First-principles data

formula & system & functional & remark & result \\
\hline
amorphous In-Ga-Zn oxide (In:Ga:Zn = 1:3:2) & O atom (of those within 4 Å) whose 1s level changes most at an O vacancy holding one H (charge -1; with two electrons trapped on metals) & LAK on r2SCAN geometries & such values missed their lab check; a learned potential made the glass; some sites may ionize in a larger cell; some sites aren't minima in HSE06; some sites include a lasting rearrangement of the glass; most sites are probably less stable than at charge +1 & mean abs(C_Q) of ¹⁷O bonded to 1 In and 2 Ga (3 sites) 4.47 MHz; average absolute quadrupolar coupling constant C_Q of O-17, 3 sites bonded to 1 In, 1 Ga and 1 Zn 4.19 MHz \\
Pb at the bcc Mo Σ5 (210)[001] symmetric tilt GB & one impurity atom per 0.89 nm² & DFT-PBEsol & only its sign in r2SCAN was checked against measurements & Rice-Wang change in work of separation per solute atom, solute at its most stable site on either fracture surface (negative if embrittling) -2.76 eV \\